First-principles data

compound; case; method; aluminum–arsenic separation along the bond to the leaving group [Å]
1st intermediate of aq. Al-As cleavage by HCl (AlCl₂(H₂O)-AsH₂, cluster model for AlAs); "3 further explicit waters, etchant at 1 mol/L, its parts already together, a path on which the metal first binds the new group; at this point: with the bond whole and no new group other than water on the metal"; B3LYP-D4/C-PCM; 2.679